First-principles data

[r2SCAN meta-GGA] chalcopyrite CuAlS2 (I-42d), (110) surface: ΔE_ads of undissociated H2 at the r²SCAN level = -0.08 eV